Relaxed structures from a DFT study of interstitial Cu at the perfect screw dislocation in InP (F-43m)

They can include metastable forms and reference structures, such as a clean host or a free molecule. Learned potentials proposed many of the starting structures, and made any amorphous part.

The defect in the dipole's cell (CuIn288P288, charge -1), relaxed in r2SCAN:
577
Lattice="22.1075 -20.4519 2.0873 21.4886 20.4519 -2.0897 0 0 16.707" pbc="T T T"
In 31.323 10.632 -1.032
P 14.398 9.724 -0.799
P 28.902 9.822 -0.812
In 14.394 7.17 -0.709
P 26.5 6.419 -0.626
P 21.648 9.807 -0.574
In 16.804 10.596 -0.635
In 24.059 10.677 -0.624
P 16.803 13.151 -0.596
In 26.46 14.108 -0.646
P 19.25 6.377 -0.548
In 21.658 7.25 -0.534
P 24.05 13.236 -0.542
In 19.205 14.029 -0.504
In 19.28 3.825 -0.393
P 19.187 16.582 -0.334
In 21.583 17.468 -0.318
In 42.37 0.421 0.025
P 21.497 20.014 -0.02
In 35.271 0.353 0.1
In 6.022 0.5 0.107
P 26.73 -3.82 0.405
In 14.693 -3.076 0.408
P 5.919 3.039 0.415
In 29.145 -2.965 0.493
In 37.425 3.768 0.464
P 12.343 -4.05 0.735
P 35.026 2.88 0.656
In 8.327 3.851 0.677
In 12.282 -6.569 0.815
In 31.23 0.202 0.816
P 8.33 6.416 0.781
P 31.641 -7.217 0.861
In 32.553 7.185 0.888
P 10.753 9.774 1.019
P 32.546 9.757 1.015
In 10.748 7.212 1.13
P 9.836 -7.258 1.179
In 30.2 3.738 1.15
P 30.144 6.332 1.159
In 34.063 -6.44 1.282
In 13.185 10.555 1.272
In 27.695 10.695 1.297
P 34.032 -3.89 1.386
P 13.23 2.89 1.375
P 15.616 6.337 1.417
P 25.28 9.836 1.449
P 27.695 13.26 1.403
P 11.147 -0.615 1.518
In 18.026 7.204 1.525
In 25.283 7.275 1.46
P 18.019 9.761 1.468
In 20.427 10.635 1.517
In 15.596 13.983 1.497
P 4.942 -3.784 1.643
In 7.339 -2.877 1.562
P 27.759 2.968 1.584
In 15.627 3.78 1.577
P 22.873 6.406 1.558
P 20.417 13.191 1.581
In 22.822 14.065 1.566
In 36.436 -3.064 1.685
P 20.489 2.967 1.725
In 22.891 3.849 1.708
P 22.791 16.619 1.751
In 13.455 0.382 1.998
In 20.578 0.421 2.04
In 27.675 0.411 1.96
P 18.188 -0.47 2.1
P 25.298 -0.435 2.061
In 2.385 0.46 2.084
P 36.425 -0.524 2.166
P 7.237 -0.355 2.172
In 38.8 0.387 2.161
P 20.813 -17.482 2.406
In 23.211 -16.596 2.412
P 23.089 -3.843 2.387
In 18.275 -3.018 2.378
In 25.493 -2.965 2.444
P 15.876 -3.899 2.521
P 38.675 2.933 2.512
In 4.722 3.881 2.521
P 23.187 -14.041 2.563
In 18.336 -13.254 2.605
In 25.593 -13.171 2.642
In 20.737 -9.823 2.611
P 20.723 -7.267 2.556
In 23.13 -6.394 2.564
P 15.929 -14.121 2.713
P 18.329 -10.694 2.666
P 25.593 -10.611 2.669
P 28.009 -7.173 2.721
In 15.886 -6.455 2.661
P 30.455 -3.738 2.71
In 11.034 -3.021 2.694
In 28.002 -9.731 2.812
P 9.554 3.124 2.837
In 33.818 3.793 2.841
In 13.478 -9.874 2.878
P 13.483 -7.315 2.917
In 30.436 -6.314 2.903
P 33.788 6.36 2.948
In 9.484 0.589 3.088
In 31.33 10.653 3.135
P 35.31 -7.355 3.347
In 8.626 -6.336 3.31
P 11.986 6.344 3.271
In 28.926 7.236 3.278
P 28.914 9.81 3.341
P 31.353 3.228 3.381
In 11.989 3.774 3.39
P 14.393 9.742 3.406
P 8.661 -3.76 3.513
In 32.849 -3.013 3.504
In 31.157 0.717 3.53
P 26.504 6.422 3.532
In 14.4 7.185 3.484
In 24.056 10.666 3.55
In 26.458 14.098 3.521
P 19.242 6.357 3.63
In 21.651 7.237 3.641
P 21.646 9.795 3.602
In 16.805 10.596 3.551
P 16.802 13.151 3.599
P 24.05 13.225 3.631
P 37.698 -3.919 3.742
P 16.85 2.918 3.714
In 26.528 3.865 3.654
In 19.205 14.029 3.683
In 3.702 -2.947 3.778
P 24.115 3.004 3.803
In 19.26 3.8 3.789
In 40.088 -3.026 3.863
P 19.176 16.582 3.861
In 21.573 17.471 3.871
P 21.768 -0.448 4.146
P 28.918 -0.359 4.12
In 16.888 0.381 4.128
In 24.135 0.459 4.118
P 14.449 -0.49 4.244
P 40.059 -0.479 4.183
P 3.536 -0.412 4.165
In 42.43 0.423 4.195
In 5.908 0.459 4.247
P 21.488 20.016 4.194
In 35.28 0.387 4.295
P 24.43 -17.446 4.482
In 19.588 -16.64 4.521
P 19.485 -3.876 4.477
In 21.882 -2.992 4.453
In 19.515 -6.428 4.641
P 26.735 -3.782 4.583
In 14.628 -3.035 4.583
P 5.947 3.022 4.594
In 37.449 3.781 4.65
P 19.562 -14.082 4.679
P 26.806 -14.016 4.737
In 21.968 -13.206 4.658
P 21.959 -10.648 4.702
In 24.369 -9.776 4.744
P 17.111 -7.301 4.735
P 24.358 -7.217 4.672
In 29.141 -2.88 4.682
P 32.958 -0.613 4.741
In 14.716 -13.274 4.835
In 17.119 -9.856 4.768
In 26.769 -6.339 4.774
In 29.214 -13.163 4.923
P 14.715 -10.72 4.926
P 29.213 -10.609 4.917
P 12.189 -3.782 4.884
P 35.048 2.902 4.854
In 8.329 3.968 4.898
P 31.641 -7.243 5.037
In 12.226 -6.378 4.982
P 8.319 6.501 4.972
In 32.548 7.226 5.079
In 31.636 -9.8 5.151
P 10.755 9.795 5.199
P 32.547 9.791 5.19
In 10.758 7.234 5.305
P 9.83 -7.227 5.355
In 34.088 -6.552 5.415
P 30.105 6.501 5.403
P 34.14 -4.033 5.493
In 30.073 3.96 5.494
In 13.175 10.602 5.474
In 27.69 10.684 5.453
P 13.214 2.827 5.589
P 15.614 6.308 5.597
In 25.286 7.266 5.633
P 18.024 9.751 5.647
P 25.279 9.826 5.62
P 27.68 13.244 5.574
In 7.364 -2.922 5.713
P 22.874 6.405 5.732
In 18.023 7.191 5.704
In 20.432 10.629 5.695
In 15.582 13.993 5.684
In 22.834 14.067 5.741
P 4.952 -3.8 5.812
In 36.496 -3.08 5.842
P 27.692 3.051 5.781
In 15.617 3.745 5.77
P 20.429 13.187 5.758
P 20.496 2.967 5.899
In 22.9 3.851 5.88
P 22.809 16.623 5.923
In 9.46 0.554 6.039
In 27.682 0.507 6.131
P 18.179 -0.48 6.202
P 25.312 -0.401 6.235
In 20.559 0.419 6.191
P 36.56 -0.544 6.257
P 7.121 -0.414 6.3
In 38.893 0.394 6.305
In 2.386 0.459 6.308
In 13.353 0.345 6.432
In 18.261 -3.024 6.539
P 20.818 -17.483 6.581
In 23.214 -16.599 6.586
P 23.096 -3.831 6.572
In 25.496 -2.935 6.625
P 23.19 -14.044 6.738
P 20.728 -7.26 6.74
In 23.136 -6.385 6.745
P 15.865 -3.908 6.655
P 38.693 2.927 6.687
In 4.72 3.882 6.673
In 18.34 -13.246 6.786
In 25.595 -13.17 6.821
P 25.586 -10.615 6.844
In 20.74 -9.817 6.793
In 15.887 -6.462 6.822
P 15.933 -14.111 6.901
P 18.332 -10.687 6.851
P 27.988 -7.201 6.89
P 30.41 -3.797 6.853
In 13.48 -9.859 7.018
In 27.999 -9.757 6.984
P 13.475 -7.302 7.015
P 32.947 -0.617 6.988
P 9.544 2.989 6.966
In 33.734 3.778 7.013
In 30.406 -6.353 7.069
In 11.04 -3.129 7.126
P 33.766 6.35 7.122
In 31.323 10.653 7.322
P 11.973 6.343 7.441
In 8.606 -6.356 7.497
In 32.841 -3.133 7.467
P 31.309 3.034 7.49
In 11.942 3.778 7.541
In 28.874 7.342 7.501
P 28.89 9.885 7.54
P 35.276 -7.296 7.573
P 11.148 -0.613 7.609
P 14.402 9.726 7.566
P 8.612 -3.797 7.725
P 26.484 6.444 7.729
In 14.395 7.171 7.651
In 16.808 10.597 7.725
In 24.068 10.673 7.727
In 26.467 14.103 7.7
P 19.259 6.374 7.81
In 21.667 7.246 7.821
P 21.657 9.803 7.782
P 16.805 13.152 7.771
P 24.058 13.232 7.811
In 3.72 -2.936 7.948
P 16.89 2.932 7.9
In 26.497 3.887 7.883
In 19.208 14.026 7.854
P 37.669 -3.91 7.952
P 24.094 3.009 7.995
In 19.288 3.822 7.967
P 19.183 16.578 8.029
In 21.579 17.463 8.039
In 40.062 -3.022 8.055
P 28.833 -0.429 8.217
In 35.134 0.329 8.22
P 21.734 -0.436 8.327
In 17.1 0.405 8.309
In 24.119 0.461 8.296
In 31.157 0.597 8.348
P 21.491 20.009 8.35
P 14.767 -0.531 8.399
P 39.995 -0.48 8.405
P 3.629 -0.398 8.351
In 42.374 0.417 8.396
In 6.026 0.501 8.464
In 21.869 -2.982 8.629
P 24.427 -17.443 8.662
In 19.598 -16.635 8.7
P 19.468 -3.866 8.651
In 21.971 -13.208 8.833
In 19.504 -6.421 8.818
P 26.726 -3.802 8.753
In 14.697 -3.071 8.764
In 29.135 -2.92 8.848
P 5.922 3.04 8.77
In 37.402 3.746 8.804
P 19.567 -14.081 8.854
P 26.811 -14.013 8.916
P 21.961 -10.652 8.879
In 17.105 -9.851 8.948
In 24.369 -9.78 8.923
P 17.096 -7.29 8.915
P 24.356 -7.225 8.85
In 14.695 -13.261 9.013
In 26.766 -6.353 8.95
P 34.998 2.836 8.977
In 8.33 3.855 9.031
In 29.212 -13.139 9.134
P 14.688 -10.693 9.101
P 29.217 -10.586 9.107
P 12.346 -4.042 9.09
P 8.334 6.421 9.135
P 31.633 -7.213 9.213
In 12.285 -6.56 9.17
In 31.645 -9.777 9.334
In 32.555 7.236 9.259
P 10.754 9.784 9.372
P 32.553 9.8 9.372
P 9.838 -7.24 9.532
In 10.751 7.221 9.483
In 34.027 -6.353 9.601
In 30.122 3.991 9.591
P 30.107 6.524 9.552
In 13.175 10.605 9.61
P 33.977 -3.77 9.705
P 13.232 2.893 9.73
In 27.69 10.719 9.667
P 15.621 6.339 9.772
In 25.283 7.287 9.829
P 18.025 9.762 9.825
P 25.281 9.846 9.809
P 27.696 13.278 9.763
In 15.577 14.024 9.841
In 7.343 -2.877 9.915
P 11.149 -0.611 9.871
P 27.743 3.025 9.942
In 15.631 3.781 9.934
P 22.876 6.409 9.92
In 18.031 7.205 9.88
In 20.433 10.634 9.872
P 20.421 13.19 9.937
In 22.828 14.062 9.92
P 4.947 -3.789 9.994
In 36.417 -3.019 10.015
P 20.496 2.968 10.089
In 22.897 3.852 10.079
P 22.793 16.615 10.104
In 27.695 0.457 10.309
P 36.243 -0.486 10.4
P 25.316 -0.41 10.406
In 13.457 0.385 10.354
In 20.587 0.424 10.425
In 2.379 0.457 10.445
P 18.196 -0.466 10.468
P 7.241 -0.356 10.527
In 38.671 0.379 10.47
P 23.095 -3.834 10.74
In 18.28 -3.015 10.738
P 20.816 -17.485 10.763
In 23.213 -16.597 10.768
In 25.498 -2.943 10.798
P 23.186 -14.041 10.918
P 20.726 -7.265 10.91
In 23.133 -6.386 10.919
P 15.881 -3.892 10.878
P 38.652 2.924 10.854
In 4.721 3.881 10.876
In 18.328 -13.262 10.958
In 25.593 -13.17 10.997
P 18.328 -10.7 11.019
P 25.592 -10.61 11.023
In 20.735 -9.824 10.966
In 15.893 -6.447 11.017
P 30.443 -3.746 11.025
In 11.037 -3.016 11.05
P 15.919 -14.137 11.06
P 28.004 -7.172 11.072
In 13.488 -9.855 11.235
In 28 -9.729 11.166
In 31.321 0.625 11.155
P 9.555 3.127 11.19
In 33.781 3.78 11.169
P 13.489 -7.299 11.272
In 30.425 -6.309 11.254
P 33.789 6.353 11.289
In 9.486 0.592 11.441
In 31.335 10.667 11.503
P 31.345 3.143 11.622
P 11.987 6.351 11.623
P 35.284 -7.293 11.667
In 8.63 -6.328 11.668
In 11.99 3.78 11.743
In 28.908 7.302 11.696
P 14.388 9.763 11.737
P 28.908 9.861 11.725
In 32.781 -2.857 11.834
In 14.397 7.202 11.826
P 8.665 -3.754 11.869
P 26.502 6.439 11.904
In 16.8 10.615 11.895
In 24.057 10.67 11.912
P 16.79 13.172 11.937
In 26.459 14.1 11.885
In 26.536 3.879 12.028
P 19.245 6.36 11.986
In 21.652 7.24 12
P 21.648 9.797 11.959
P 24.052 13.227 11.989
In 19.197 14.04 12.028
P 37.658 -3.874 12.092
In 3.704 -2.953 12.13
P 16.853 2.92 12.07
In 19.262 3.803 12.148
In 40.059 -3.012 12.209
P 24.129 3.007 12.173
P 19.164 16.595 12.202
In 21.565 17.473 12.216
P 29.088 -0.317 12.336
P 39.972 -0.465 12.502
P 3.538 -0.417 12.519
P 21.822 -0.435 12.517
In 16.888 0.384 12.489
In 42.365 0.419 12.535
In 24.21 0.46 12.507
P 21.466 20.02 12.523
P 14.45 -0.486 12.6
In 35.096 0.348 12.629
In 5.908 0.458 12.601
P 24.429 -17.449 12.838
P 19.498 -3.87 12.833
In 21.897 -2.982 12.812
P 32.735 -0.487 12.847
In 19.568 -16.65 12.868
P 26.752 -3.769 12.929
In 14.632 -3.032 12.939
P 5.947 3.021 12.948
P 19.554 -14.09 13.031
In 21.961 -13.209 13.011
P 24.365 -7.212 13.025
In 19.521 -6.424 12.996
In 29.152 -2.832 12.981
In 37.429 3.772 12.994
P 26.808 -14.016 13.09
P 21.958 -10.649 13.056
In 17.122 -9.856 13.122
In 24.368 -9.771 13.097
P 17.118 -7.299 13.089
In 26.777 -6.327 13.127
In 14.715 -13.279 13.185
P 12.192 -3.776 13.24
P 35.042 2.891 13.167
In 29.215 -13.159 13.276
P 14.718 -10.723 13.277
P 29.217 -10.605 13.268
In 12.231 -6.371 13.34
In 8.328 3.969 13.251
P 8.319 6.502 13.325
P 31.645 -7.23 13.383
In 32.562 7.206 13.433
In 31.638 -9.786 13.503
P 32.553 9.775 13.544
P 10.754 9.8 13.55
P 9.834 -7.215 13.715
P 30.137 6.429 13.739
In 10.757 7.239 13.657
In 34.084 -6.483 13.752
P 34.108 -3.959 13.798
In 30.166 3.864 13.806
In 13.175 10.611 13.811
In 27.686 10.691 13.841
P 13.211 2.829 13.94
P 15.609 6.316 13.941
P 27.678 13.249 13.944
In 25.285 7.267 14.003
P 18.017 9.759 13.991
P 25.276 9.828 13.986
In 20.426 10.636 14.045
In 15.575 14.009 14.028
In 7.365 -2.921 14.068
P 27.748 3.053 14.13
In 15.612 3.751 14.118
P 22.874 6.407 14.092
In 18.018 7.199 14.053
P 20.422 13.194 14.104
In 22.829 14.072 14.093
P 4.953 -3.798 14.168
In 36.458 -3.018 14.207
In 22.905 3.852 14.24
P 20.5 2.968 14.256
P 22.804 16.628 14.27
In 27.917 0.512 14.43
In 9.459 0.555 14.392
In 20.577 0.42 14.546
P 18.193 -0.478 14.555
P 36.451 -0.485 14.623
P 25.482 -0.375 14.597
In 38.811 0.389 14.645
In 2.369 0.457 14.649
P 7.122 -0.414 14.653
In 13.347 0.345 14.785
Cu 32.117 0.611 14.833
P 20.8 -17.486 14.932
In 23.2 -16.605 14.937
P 23.123 -3.817 14.926
In 18.266 -3.022 14.893
P 15.87 -3.908 15.008
In 25.529 -2.919 14.977
P 38.677 2.93 15.039
In 4.715 3.879 15.024
P 23.185 -14.049 15.09
In 18.336 -13.248 15.139
In 20.742 -9.813 15.146
P 20.737 -7.254 15.094
In 23.146 -6.375 15.098
In 25.591 -13.173 15.172
P 18.334 -10.687 15.204
P 25.587 -10.617 15.196
P 27.996 -7.2 15.242
In 15.889 -6.463 15.175
P 30.424 -3.785 15.189
P 15.931 -14.117 15.251
In 28 -9.756 15.334
P 9.543 2.989 15.319
In 33.75 3.705 15.332
In 13.483 -9.866 15.371
P 13.477 -7.307 15.368
In 30.414 -6.339 15.415
In 11.038 -3.13 15.481
P 33.772 6.296 15.47
P 31.408 2.686 15.678
P 11.97 6.343 15.793
In 28.914 7.262 15.849
P 35.274 -7.289 15.902
In 8.605 -6.356 15.859
In 32.864 -3.177 15.853
In 11.94 3.779 15.894
P 11.145 -0.614 15.963
P 8.611 -3.797 16.082
P 16.883 2.934 16.247
In 26.524 3.857 16.226
P 37.664 -3.891 16.291
In 3.717 -2.934 16.3
P 33.115 -0.756 16.296
P 24.112 3.002 16.345
In 40.059 -3.011 16.403
In 24.177 0.451 16.618
P 14.762 -0.535 16.748
P 28.927 -0.462 16.65
P 39.989 -0.467 16.729
P 3.623 -0.395 16.693
P 21.775 -0.433 16.668
In 17.092 0.406 16.652
P 24.42 -17.446 17.012
P 19.475 -3.864 17.003
In 21.878 -2.98 16.977
In 19.582 -16.638 17.052
P 19.564 -14.083 17.207
In 21.968 -13.211 17.185
P 21.96 -10.654 17.232
P 24.356 -7.231 17.204
In 19.505 -6.421 17.17
P 26.807 -14.016 17.267
In 17.101 -9.856 17.3
In 24.368 -9.785 17.275
P 17.096 -7.294 17.268
In 26.767 -6.368 17.303
In 14.689 -13.279 17.365
In 29.209 -13.143 17.486
P 14.686 -10.708 17.454
P 29.214 -10.59 17.459
In 31.64 -9.779 17.688
